{"formula": "YScAu₂Si₂", "sg": "P3m1, #156", "case": "P = 4 GPa", "xc": "DFT-r2SCAN", "volume change [%]": -3.377}
{"formula": "C6H16B2Cl4N2", "sg": "P-1", "case": "+4.5% biaxial strain in the (001) plane", "xc": "HSE06+BSE", "Eb (lowest direct exciton) [eV]": 1.798, "optical gap (lowest bright exciton) [eV]": 5.984, "589 nm refractive index with excitonic contributions included": 1.679}
{"formula": "TiWAl₁₀", "sg": "P312, #149", "case": "+1.5% biaxial strain parallel to (0001)", "xc": "PBEsol+DMFT", "long-time d-shell moment in the paramagnet (maximum over sites) [μ_B]": 0.409, "maximum instantaneous local moment of a d shell [μ_B]": 1.698, "effective mass enhancement": 1.159}
{"formula": "trizinc dinitride (Zn₃N₂)", "sg": "R3̄c, #167", "xc": "TM", "atomic volume [Å^3/atom]": 11.2}
{"formula": "InGa₂BP₄", "sg": "Pm, #6", "xc": "DFT-HSE06", "energy difference ΔE with respect to the Amm2 ordered configuration [meV per atom]": -23.45}
{"formula": "ordered Mg₀.₄Cd₀.₄Hg₀.₂Te", "sg": "Cm, #8", "xc": "DFT (LDA)", "average electron effective mass [m0]": 0.08}
{"formula": "Fr₂NiH₄", "sg": "I4/mmm, #139", "case": "P = 4.5 GPa", "xc": "HSE06+BSE", "Eb (lowest direct exciton) [eV]": 1.523, "optical gap (lowest bright exciton) [eV]": 2.198, "threshold energy for strong absorption (10 per micrometer) [eV]": 2.191}
{"formula": "InAlPSb", "sg": "P21/m", "case": "-1% biaxial strain in the (001) plane", "xc": "DFT-PBEsol", "calculated bandgap [eV]": 0.00}
{"formula": "MgY2Ni4Si3", "sg": "P-4m2", "case": "+1.5% biaxial strain in the (110) plane", "xc": "DFT-r2SCAN", "density of states within about 0.2 eV of the Fermi energy [states/eV per atom]": 0.631, "strain energy [meV per atom]": 4.175, "direction-averaged in-plane stress σip (positive for tension) [GPa]": 2.879}
{"formula": "C₁₃H₁₇Br₂N₅O₂Pt", "sg": "P1̄, #2", "xc": "rVV10", "minimum optical phonon frequency ω_min at the Γ point (imaginary modes negative) [1/cm]": 20.12}
{"formula": "Al₃B₄N₆As", "sg": "R3m, #160", "xc": "MS-PBEl", "atomic volume [Å^3/atom]": 9.1}
{"formula": "tricalcium divanadate (Ca₃V₂O₈)", "sg": "C2, #5", "xc": "DFT (LDA)", "calculated bandgap [eV]": 3.37, "expt.": "Ca3V2O8 (R3c): optical gap 3.5 eV (fundamental absorption boundary, optical absorption)"}